Simulation summary

orthorhombic NiGe in Pnma (+1.6% biaxial strain in the (010) plane) was studied in HSE06 (remark: doubtful: the k-mesh, or the interpolation on it, may be too coarse; without LO-TO splitting), where its highest phonon wavenumber at q = 0 (without LO–TO splitting) equals 272 1/cm.
RbAgO2 in C2/c, #15 was studied in r2SCAN+D3(BJ), where its cell volume per atom equals 21.4 Å³/atom.
Within r2SCAN0, RuHCl6 in C2/m, #12 (under 2 GPa pressure) is found to have a calculated electronic band gap of 2.33 eV.
zinc-blende SiGe in F-43m, #216 (uniaxially strained by +1.2% along [001]) was studied in MS2, where its calculated electronic band gap equals 0.88 eV. In the lab, Si0.5Ge0.5 (alloy, amorphous) shows an optical gap of 1.45 eV (film, hydrogenated a-Si,Ge:H, about 50 at.% Ge, glow discharge, Tauc plot).
Within r2SCANh+SOC, Ba4N2HBr in R-3m, #166 is found to have a calculated electronic band gap of 1.92 eV.
PbMg3Se2Te2 in Amm2 was studied in r2SCAN, where its mass per unit volume equals 4.592 g/cm^3, its average nearest-neighbor distance ⟨d_NN⟩ equals 2.683 Å, its unit cell dimension a equals 4.394 Å, its b-axis lattice constant equals 9.992 Å, its lattice constant c equals 11.42 Å and its average Mg-site bond length (4 nearest neighbors) equals 2.716 Å.
Within HSE06+BSE, SrHfF6 in R-3m, #166 is found to have a binding energy E_b of the lowest-energy direct exciton of 2.366 eV, a first bright exciton energy E_X of 7.120 eV and a n(589 nm) with excitonic effects of 1.597.
Within PET-OMAD-S (machine-learned potential), MgHg2Se3 in Cmc2_1, #36 is found to have a cell volume per atom of 27.8 Å³/atom.
wurtzite indium arsenide (-1.5% biaxial strain parallel to (0001)) was studied in r2SCAN, where its strain energy equals 5.175 meV per atom and its average in-plane stress (tensile positive) equals -1.968 GPa.
Within PBEsol, LuLiSTe in R-3m is found to have an ε_s of 13.7.
Within WC, indium antimonide-I (uniaxially strained by +1.2% along [001]) is found to have a strain energy of 0.450 meV per atom and a σ_uniaxial (tensile > 0) of 0.436 GPa.
Within MACE-MPA-0 (machine-learned potential), Nb2TaVC4 in R-3m, #166 is found to have a cell volume per atom of 10.8 Å³/atom.